First-principles data

1. wurtzite AlN (P63mc), Cd on Al's site, charge 0, spin 1/2, about C3v symmetry, nucleus: Cd with 4 N at 2.12 to 2.26 Å, part of the defect, 2.26 Å from the atom with the most spin: PBEsol on HSE06 geometries (remark: the isotropic part lacks core polarization) Fermi contact coupling constant of ¹¹¹Cd 133 MHz, b(¹¹¹Cd) [A∥ = a + 2b] -49.3 MHz
2. wurtzite GaN (P63mc), As on N's site next to Cd on Ga's site, charge 0, spin 1/2, about Cs symmetry, nucleus: Cd with 3 N at 2.12 to 2.13 Å and 1 As at 2.47 Å, part of the defect, 2.47 Å from the atom with the most spin: hybrid DFT (HSE06) (remark: the isotropic part lacks core polarization) Fermi contact coupling constant of ¹¹¹Cd 262 MHz, b(¹¹¹Cd) [A∥ = a + 2b] -75.8 MHz